- 2H-WSe2 (P63/mmc), +1.6% biaxial strain in the (0001) plane: DFT (r2SCAN) calculated bandgap energy 0.96 eV [measured: unstrained WSe2 (layer-type, P63/mmc): band gap = 1.2 eV]
- HfCaS3 (P3m1, #156): DFT-LDA formation energy from the elements -1.76 eV/atom
- GeSiO4 (Cc), +2% biaxial strain in the (100) plane: revTPSS CBM effective mass 0.56 m_e
- brizziite (NaSbO3), biaxially strained by +0.5% in the (0001) plane: PET-OMat-S (machine-learned potential) strain energy per atom 0.558 meV atom⁻¹, average in-plane normal stress (+ tensile, − compressive) 1.309 GPa
- NbAlSr2O6 (P4/mmm, #123): DFT-LDA calculated bandgap energy 0.51 eV
- Mn2CoCuSb2 (P-4m2), +3% biaxial strain in the (100) plane: DFT (PBEsol) net magnetization 1.33 Bohr magnetons per atom
- Ge2CO2 (I-4m2, #119): PBE+D3(BJ) (remark: doubtful) hole eff. mass (directional harmonic avg.) 0.653 m_e, Hill shear modulus 43.93 GPa, Young's modulus (Voigt–Reuss–Hill average) 107.5 GPa, elastic tensor component C44 19.23 GPa
- V2BiNaO6 (P1, #1): PBE+U formation energy from the elements -2.20 eV/atom
- Sn2GeSiO8 (Cmm2, #35), biaxially strained by -1.5% in the (010) plane: HSE03 calculated smallest direct gap 3.056 eV
- ST12 Ge, uniaxial strain ε = +2.4% along [110]: DFT (PBE) strain energy per atom 3.638 meV atom⁻¹, uniaxial stress (tension positive) 2.266 GPa
- beta1-Ni3Si: DFT (PBE) (remark: doubtful) DOS within ~0.2 eV of EF 0.474 states/eV per atom
- GaInSe2, two-dimensional structure: revTPSS (remark: doubtful) CBM depth below vacuum 4.22 eV